palladium silicide (Pd4Si) (space group P4/nbm); r2SCAN; L*: 80; CIELAB a* (+ red, − green): 2; b* (CIELAB color): 6; CIELAB chroma C*: 6
Pd2CuAu (space group R-3m); r2SCAN; L*: 84; CIELAB a* (+ red, − green): 0.00; b* (CIELAB color): 5; CIELAB chroma C*: 5
yttrium vanadium tin germanide (YV6Sn2Ge4) (space group P6/mmm); r2SCAN; L*: 73; CIELAB a* (+ red, − green): 1; b* (CIELAB color): 1; CIELAB chroma C*: 2
intermetallic LaAgAuAl2 (space group I-4m2); r2SCAN; L*: 77; CIELAB a* (+ red, − green): 1; b* (CIELAB color): 2; CIELAB chroma C*: 2
Ti4Se5S (space group C2/m); r2SCAN; L*: 71; CIELAB a* (+ red, − green): 1; b* (CIELAB color): 16; CIELAB chroma C*: 16
barium europium rhenium oxide (Ba2EuReO6) (space group Fm-3m); r2SCAN; L*: 37; CIELAB a* (+ red, − green): -2; b* (CIELAB color): -10; CIELAB chroma C*: 10
intermetallic Mg5Au4Zn2 (space group C2/m); r2SCAN; L*: 87; CIELAB a* (+ red, − green): 0.00; b* (CIELAB color): -2; CIELAB chroma C*: 2
hafnium tin carbide (Hf3SnC2) (space group P6_3/mmc); r2SCAN; L*: 76; CIELAB a* (+ red, − green): 2; b* (CIELAB color): 3; CIELAB chroma C*: 3
intermetallic Au6InGa (space group P4/mmm); r2SCAN; L*: 86; CIELAB a* (+ red, − green): 1; b* (CIELAB color): 15; CIELAB chroma C*: 15
Pa2ScB6C3 (space group P6/mmm); r2SCAN; L*: 73; CIELAB a* (+ red, − green): 0.00; b* (CIELAB color): 5; CIELAB chroma C*: 5
intermetallic PdAu2Sn3 (space group R-3c); r2SCAN; L*: 90; CIELAB a* (+ red, − green): -2; b* (CIELAB color): 5; CIELAB chroma C*: 6
scandium zirconium tin nitride (Sc3ZrSn2N2) (space group P3m1); r2SCAN; L*: 77; CIELAB a* (+ red, − green): -3; b* (CIELAB color): 2; CIELAB chroma C*: 4
intermetallic HfZr3Zn4 (space group P4/mmm); r2SCAN; L*: 80; CIELAB a* (+ red, − green): -3; b* (CIELAB color): 3; CIELAB chroma C*: 4
lanthanum copper aluminum germanide (La2Cu4AlGe3) (space group P-4m2); r2SCAN; L*: 76; CIELAB a* (+ red, − green): -1; b* (CIELAB color): 2; CIELAB chroma C*: 2
intermetallic CaPd2Ga3 (space group P6/mmm); r2SCAN; L*: 79; CIELAB a* (+ red, − green): 3; b* (CIELAB color): 16; CIELAB chroma C*: 16
CaMgRh2Ge2 (space group P4mm); r2SCAN; L*: 74; CIELAB a* (+ red, − green): 0.00; b* (CIELAB color): 3; CIELAB chroma C*: 3